compound, space group, system, functional, result
GdRb2Cl5, Pnma, -, r2SCAN+rVV10, Vzz at the Rb nucleus -2.06 ×10²¹ V/m²; EFG asymmetry (Rb) 0.99; Rb quadrupolar coupling constant CQ (absolute value) 6.65 MHz; frequency of the uppermost Rb NQR line 3.83 MHz; Vzz at the Gd nucleus -8.73 ×10²¹ V/m²; EFG asymmetry (Gd) 0.03
schafarzikite-type zinc antimonite, -, Mössbauer hyperfine parameters of 121Sb, r2SCAN meta-GGA, "δIS (Sb, rel. to InSb) -2.63 mm/s; Sb Mössbauer quadrupole coupling constant e²qQ 16.72 mm/s; Vzz at the Sb nucleus -38.1 ×10²¹ V/m²; EFG asymmetry (Sb) 0.10"
Rh2As, Pnma, -, r2SCAN meta-GGA, Bader partial charge averaged over Rh sites -0.09 e; Bader partial charge averaged over As sites 0.17 e
Pt2PdBr6, C2/c, -, r2SCAN+rVV10, average Bader volume of Pd 21.2 Å³; average Bader volume of Pt 22.9 Å³; average Bader volume of Br 29.5 Å³